We ran r2SCAN on a (1 0 0)-oriented surface of tetragonal Zr₂TaSi₂ (P4/mbm) (13.7 Å slab) and found that its near-Fermi-level density of states (DOS, window half-width ≈ 0.2 eV) is 0.715 states/eV per atom.